First-principles data

When the (100) surface of Sr2CaZn9 (space group C2/m) (13.5 Å film) is calculated with r²SCAN, the work function Φ is 2.84 eV.
We ran HSE on tetragonal Y₅PtSe₄ (100) (space group I4/mmm) (6.0-Å-thick slab) and found that its work function Φ is 2.95 eV.
When an atomically thin sheet of monoclinic WReS₂Se₂ (space group Cm) (thickness of 2 layers) is calculated with r²SCAN+rVV10 (remark: doubtful), the work function Φ is 4.24 eV.
We ran HSE on a (10-11)-oriented film of Mn₃Sn₂ (thickness of about 9 Å, with substitution of the outermost Sn by Ga) (remark: doubtful: the result may owe much to the strain of another method's geometry) and found that its work function Φ is 4.40 eV.
We ran DFT-LDA on a sheet of Hf2Ti2Se7Te (space group Pm) (1 layer) (remark: doubtful) and found that its work function Φ is 5.45 eV.
We ran optB88-vdW on a (001)-oriented film of Ni₃GeSi₂ (t_film ≈ 8 Å, surface ∥ parent {101}_tet) and found that its work function Φ is 4.66 eV.
When an atomically thin sheet of rhombohedral copper peroxide (space group R-3m) (thickness of 4 layers) is calculated with rev-vdW-DF2, the work function Φ is 7.85 eV.
When tetragonal YCuSb₂ (100) (space group P4/nmm) (10.6-Å-thick slab) is calculated with TASK, the work function Φ is 4.12 eV.